First-principles data

Compound	Space group	Case	Method	Result
Cd4SSe3	P-43m, #215	-	PBEsol+U	V/N 27.3 Å³ per atom
SrPt2GaAl	I-4m2	-	rev-vdW-DF2	formation energy -0.91 eV atom⁻¹
LiIrSe2	R-3m, #166	under biaxial strain of +3% in the (11-20) plane	DFT-HSE06	computed direct band gap 1.856 eV
Mg6CdZnS8	P4/mmm, #123	-	r2SCAN+D4	orientationally averaged effective hole mass (harmonic average) 0.423 m_0
GaAlPBi	P3m1, #156	at the lattice parameters of GaAlPSb	DFT-PBEsol	computed bandgap 0.00 eV
In4P3As	P3m1	+1.6% uniaxial strain along [0001]	DD-RSH-CAM	computed direct band gap 0.923 eV
NaMgBi	R-3m, #166	-	PET-MAD-S 1.6 (machine-learned potential)	lowest zone-center optical phonon frequency (negative if imaginary) 41.18 cm^-1; mean κ_lat (T = 300 K) 3.418 W/m-K; 300 K lattice thermal conductivity (LTC) transverse to the c axis 4.134 W/m-K; c-axis lattice thermal conductivity at room temperature 1.987 W/m-K; average lattice thermal conductivity of the isotopically pure crystal at room temperature 3.431 W/m-K
LaLu3N2Se2F2	Cm, #8	under biaxial strain of -1% in the (010) plane	WC	computed direct band gap 1.891 eV
Sr2OI2	Ibam, #72	under biaxial strain of +1% in the (100) plane	HSEsol+SOC	computed bandgap 4.02 eV
K2SnHfSe4	P2/m, #10	+1.12% shear deformation between [100] and [010]	DFT-r2SCAN	lowest zone-center optical phonon frequency (negative if imaginary) 51.90 cm^-1
Cs2NaScH6	Fm-3m, #225	-	DFT-r2SCAN	orientationally averaged effective hole mass (harmonic average) 1.708 m_0
SrYNO	P4/mmm, #123	-	DFT-PBEsol	V/N 15.5 Å³ per atom